Calculated properties

rVV10 gives neutral V<sub>N</sub> in molybdenum mononitride (space group P6<sub>3</sub>/mmc, no. 194) (32-atom cell) a density of states within about 0.4 eV of the Fermi level of 0.406 states/eV per atom.